Computed values

formula; symmetry; functional; magnetic moment per atom [μB/atom]
elpasolite Cs2NaLaBr6; Fm-3m; r2SCAN+rVV10; 0.0
Al2GaMn3; Cmmm; r2SCAN; 0.0
AlNb2C MAX phase; -; PBEsol; 0.0
MoHf4C3N2; R-3m; r2SCAN; 0.0